DFT-r2SCAN predicts that YInF6 (space group Fm-3m) (remark: has imaginary modes) has a largest phonon frequency in the Brillouin zone of 618 cm^-1.
r2SCAN+rVV10 gives Y2TeS2 (space group Immm) a square root of the a-axis mean-square displacement of S at 298 K of 0.094 Å, an rms displacement u_rms of S along [010] at T = 298 K of 0.080 Å and an rms displacement of S along c at 298 K of 0.108 Å.
r2SCAN + SOC gives free holes in tetraarsenic triselenide (As4Se3) (space group R-3m) (remark: The undoped crystal's own electrons and holes change the coefficient by 10 μV/K or more up to 10¹⁹ per cm³ at 300 K, up to 10²⁰ at 600 K and up to 10²⁰ at 900 K, and the second set's often at heavier doping and lower temperature too. Those values, of which some even have their sign reversed, hang on the gap, and on giving electrons and holes the same relaxation time. r2SCAN usually makes a gap too narrow. HSE06 gives these bands a gap of 0.14 eV) a thermoelectric power (TEP) at 300 K with doping of 1e+18 per cubic centimetre of 46 μV K⁻¹, a thermoelectric power (TEP) at 300 K with doping of 1e+19 per cubic centimetre of 155 μV K⁻¹ and a thermoelectric power (TEP) at 300 K with doping of 1e+20 per cubic centimetre of 68 μV K⁻¹.
DFT-r2SCAN predicts that Rb2In2B2P4O16(OH)2 (space group P-1) has a frequency of the highest polar LO mode of 3675 cm^-1.
DFT-r2SCAN predicts that BaZn2(PO4)2 (space group P21/c) has a square root of the a-axis mean-square displacement of P at 298 K of 0.088 Å, an rms displacement u_rms of P along [010] at T = 298 K of 0.084 Å, an rms displacement of P along c at 298 K of 0.091 Å, a square root of the a-axis mean-square displacement of O at 298 K of 0.121 Å, an rms displacement u_rms of O along [010] at T = 298 K of 0.119 Å and an rms displacement of O along c at 298 K of 0.121 Å.
r2SCAN+rVV10 gives HgSbP (space group P3m1) a formation energy from the elements of 0.12 eV atom⁻¹.
DFT-r2SCAN gives TaPd (space group P4/nmm) (T = 300 K) (remark: metallic, and in good metals electrons carry most of the heat; the lattice part leaves out scattering by electrons, so may be too high) an electronic part of the thermal conductivity at 300 K derived from the electrical resistivity via the W–F law of 50 W/m-K, a phonon thermal conductivity of 16 W/m-K, a κL (isotopically pure) of 17 W/m-K, a lattice thermal conductivity κL for 100 nm grains of 12 W/m-K, a phonon thermal diffusivity of 6.7 mm²/s, a volumetric specific heat at constant volume of 2.43 MJ/(m³ K) and an anharmonic phonon line width in % of frequency (heat-capacity-weighted average) of 0.62.
DFT-r2SCAN gives Ba2CaB2S6 (space group C2/m) a largest phonon frequency in the Brillouin zone of 888 cm^-1, a highest LO phonon frequency at Γ of 888 cm^-1, a mean vibrational frequency of 267 cm^-1, a first-moment Debye temperature of 512 K, a largest gap in the phonon spectrum of 331 cm^-1 and a zero-point vibrational energy of 49.6 meV atom⁻¹.
HSE06 + SOC predicts that conduction electrons in moissanite-6H (carborundum) has a thermoelectric power (TEP) at 300 K with doping of 1e+18 per cubic centimetre of -551 μV K⁻¹, a thermoelectric power (TEP) at 300 K with doping of 1e+19 per cubic centimetre of -354 μV K⁻¹, a thermoelectric power (TEP) at 300 K with doping of 1e+20 per cubic centimetre of -163 μV K⁻¹ and a thermoelectric power (TEP) at 300 K with doping of 1e+21 per cubic centimetre of -42 μV K⁻¹.
r2SCAN+U gives MgFe2PdO6 (space group R3) (at 300 K) a cubic anharmonicity of the forces at classical thermal amplitudes as a percentage of the harmonic term of 15, a percentage contribution of four-phonon processes to the scattering of heat-carrying phonons of 3 and a coherences' conductivity κC as a percentage of total lattice thermal conductivity of 2.
DFT-r2SCAN predicts that Zr2Pd2InSb (space group I-42d) has a wavenumber of the most intense infrared band of 191 cm^-1, an intensity of the strongest IR band of 759 km/mol, a total infrared intensity of 1158 km/mol and a frequency of the highest polar LO mode of 212 cm^-1.
DFT-r2SCAN predicts that KFe2S3 (space group Cmcm) (T = 300 K) has a phonon thermal conductivity of 1.1 W/m-K, a κL (isotopically pure) of 1.1 W/m-K, a lattice thermal conductivity κL for 100 nm grains of 1.0 W/m-K, a phonon thermal diffusivity of 0.69 mm²/s, a volumetric specific heat at constant volume of 1.63 MJ/(m³ K) and an anharmonic phonon line width in % of frequency (heat-capacity-weighted average) of 4.8.